{"compound": "adsorbed AlHI2 → adsorbed AlI2 + adsorbed H on θ-CuAl2(101) with Al/Cu termination", "method": "harmonic transition-state theory on rev-vdW-DF2", "remark": "this method missed its lab check on barriers", "log10(k1/s⁻¹), forward step, T = 200 °C": 10.0, "log10(k1/s⁻¹), forward step, T = 300 °C": 10.4, "log10(k1/s⁻¹), forward step, T = 400 °C": 10.8, "common logarithm of the rate constant of the back reaction in s⁻¹ per site, at 300 °C and unit coverages": 10.0, "log10 of the reactive sticking coefficient at 300 °C": 0.0}
{"compound": "the reaction HCOOH* → CHOH* + O* on Ir(111) precovered with 1.9 (EtCp) per nm²", "system": "1.61 nm² cell", "method": "harmonic transition-state theory on RPBE//rev-vdW-DF2", "log10(k1/s⁻¹), forward step, T = 200 °C": -6.8, "log10(k1/s⁻¹), forward step, T = 300 °C": -3.8, "log10(k1/s⁻¹), forward step, T = 400 °C": -1.7, "common logarithm of the rate constant of the back reaction in s⁻¹ per site, at 300 °C and unit coverages": 3.9}